Computed values

Within r2SCAN, YMg3Ga2 (Immm) is found to have an interband ε2 (3 eV) of 14 and an interband ε2 (5 eV) of 4.7.